Computed values

Ba2FeTiO6 (barium iron titanium oxide) (space group I4/mmm, No. 139)
functional: HSE06
computed band-gap energy: 1.82 eV

Cd2ZnSe3 (cadmium zinc selenide) (space group Cc, No. 9)
functional: HSE06
V/N: 26.9 Å^3/atom

V2Mo2C3 (vanadium molybdenum carbide) (space group C2/m, No. 12), interstitial helium (He_i)
functional: r²SCAN
binding energy (BE) of one additional He atom: -3.84 eV
ΔV on adding one He atom: 9.5 Å³
total magnetic moment of the cell with one extra He atom relative to the pristine cell: 0.00 μ_B

La2Mg12O15 (lanthanum magnesium oxide) (space group P-4m2, No. 115)
functional: r2SCAN+U
formation energy from the elements: -3.07 eV/atom

Ca3MgCdO5 (calcium magnesium cadmium oxide) (space group P1, No. 1)
functional: r²SCAN
formation energy from the elements: -2.73 eV/atom

LaZnSbO (space group P4/nmm, No. 129)
functional: r2SCAN+rVV10
bulk elastic modulus: 69 GPa

ordered Na0.5Li0.5Mg2Al5Te10 (space group I-4, No. 82)
functional: r2SCAN+rVV10
G-modulus: 15 GPa
E: 38 GPa

Cu28Zn12Ga11 (space group R3m)
functional: r²SCAN
G-modulus: 65 GPa
E: 166 GPa